DFT (r2SCAN) run on CsReCl6 [R-3m] finished: spin polarisation in the vicinity of the Fermi level = 100 %, highest spin moment of any atom = 1.661 Bohr magnetons
PET-OMat-S (machine-learned potential) run on Na2PdS2 [Cmc21] finished: softest optical mode frequency at q = 0 (negative if unstable) = 31.65 cm-1
r2SCAN+SOC run on TaCo3 [Pmmn] finished: net magnetization = 0.83 μB/atom
DFT (r2SCAN) run on Mn13Co2 [C2/m], pressure: 7.5 GPa (remark: doubtful) finished: mean atomic volume = 12.6 Å3/atom
EV93 run on Zr5Cr [Cmmm] finished: net magnetization = 0.27 μB/atom
rVV10 run on C34H22S4 [C2/m], at 0.5 GPa (remark: doubtful) finished: electron band mass = 1.69 m0
DFT-PBEsol run on Pt2In [P63/mmc] finished: electronic density of states near the Fermi level (within about 0.2 eV) = 0.299 states/eV per atom
DFT-PBEsol run on Ru5NiSi6 [C2/m], uniaxially strained by +2% along [010] finished: electronic density of states near the Fermi level (within about 0.4 eV) = 0.432 states/eV per atom, energy relative to the unstrained structure = 3.158 meV atom⁻¹, σ (uniaxial, tension positive) = 4.325 GPa
DFT (LDA) run on Ti3Ru [P4/mmm] finished: mean atomic volume = 14.8 Å3/atom
optPBE-vdW run on Hf4ZrSe10, 2D slab, both in-plane lattice constants changed by +3% finished: calculated energy band gap = 1.02 eV
AM05 run on SrPdNiZn5 [Imm2] (remark: doubtful: it includes the strain energy of another functional's geometry) finished: heat of formation = -0.18 eV per atom
WC run on TaCo4Ti5 [P4/mmm] finished: calculated energy band gap = 0.00 eV
PET-OMat-S (machine-learned potential) run on MnFe14Co [Cmmm], uniaxially strained by +1% along [100] finished: mean atomic volume = 11.4 Å3/atom
SevenNet-0 (machine-learned potential) run on Zr2S3 [C2/m], -2.25% uniaxial strain along [100] finished: mean atomic volume = 20.5 Å3/atom
DFT (r2SCAN) run on Fe5B2 [Cmmm] finished: electronic density of states near the Fermi level (within about 0.2 eV) = 0.359 states/eV per atom, spin polarisation in the vicinity of the Fermi level = -0.38 %, highest spin moment of any atom = 2.864 Bohr magnetons, orbital contribution to the magnetic moment of the most magnetic element = 0.035 Bohr magnetons
DFT-PBEsol run on Mo2S3Te, 2D slab (remark: doubtful) finished: harmonic average of the effective mass of holes over crystal directions = 7.552 m0
DFT (r2SCAN) run on Zn2Sn2GeO8 [C2/m] finished: heat of formation = -1.68 eV per atom
DFT-PBEsol run on Ni5CuIn9 [P31m] finished: electronic density of states near the Fermi level (within about 0.4 eV) = 0.302 states/eV per atom, Hill shear modulus = 53.38 GPa, Hill Young's modulus E_H = 137.3 GPa, C11 = 168.7 GPa, C12 = 86.33 GPa, C13 = 59.65 GPa
rMS-RPBEl run on W3TiC2Ge2 [P3m1] finished: mean atomic volume = 13.2 Å3/atom
r2SCAN+SOC run on Ir8Li3CuGe4 [I4/mmm] finished: mean atomic volume = 13.1 Å3/atom
r2SCAN+D3(BJ) run on RhSeSO8 [Cm], at 2 GPa finished: R(589 nm) = 12.62 %, real refractive index (589 nm) = 2.084, 589 nm extinction coefficient = 0.171, real refractive index (193 nm) = 1.572, 193 nm extinction coefficient = 0.882
hybrid DFT (HSE06) run on V2PtNi3 [P4/mmm], using the V2FeNi3 cell parameters finished: calculated energy band gap = 0.00 eV
r2SCAN+D3(BJ) run on C12H6Se6 [C2/c], pressure: 6 GPa finished: relative volume change = -21.87 %
r2SCAN-L run on Nb4VC4 [I4/m] finished: electronic density of states near the Fermi level (within about 0.2 eV) = 0.444 states/eV per atom
DFT (r2SCAN) run on AuAg [P21/m] finished: heat of formation = -0.07 eV per atom; vs experiment: Ag0.5Au0.5 (alloy, Fm-3m): formation enthalpy -0.0412 eV/atom (solid solution)
DFT-PBEsol run on Ca2GeS4 [P21/m] finished: mean atomic volume = 22.2 Å3/atom
DFT-PBEsol run on La4PdO7 [C2/m], -4.5% uniaxial strain along [100] finished: energy relative to the unstrained structure = 17.43 meV atom⁻¹, σ (uniaxial, tension positive) = -8.094 GPa
MACE-MPA-0 (machine-learned potential) run on TaPt2Ni [I-4m2] finished: heat of formation = -0.60 eV per atom
rev-vdW-DF2 run on W2Mo2Se3Te5 [P3m1] finished: mean atomic volume = 23.5 Å3/atom
DFT-PBEsol run on chalcopyrite AgAlSe2 [I-42d], +0.5% uniaxial strain along [001] finished: median energy of optical transitions = 4.906 eV, energy relative to the unstrained structure = 0.055 meV atom⁻¹, σ (uniaxial, tension positive) = 0.151 GPa
r2SCAN+D4+SOC run on C4H9NO4Se [Pc], (001)-plane biaxial strain: +1.6% finished: calculated direct band gap = 4.335 eV
PET-OMat-S+D3(BJ) (machine-learned potential) run on C2H3AuClN [P21/m], at 0.5 GPa finished: mean atomic volume = 13.3 Å3/atom